With r2SCAN on HSE06 geometries, we obtain for the N_O-Sc_Hf complex in o-HfO2 (Pca21) (charge +3, spin 1/2, on the O site with 3 Hf at a mean 2.10 Å, about C1 symmetry, nucleus: O with 4 Hf at 2.11 to 2.34 Å, 3.61 Å from the atom with the most spin) (remark: the electron may be partly the host's own) an electric quadrupole interaction constant eQV_zz/h of O-17 of 0.97 MHz and a net spin within the atom's Voronoi cell of 0.010 electrons.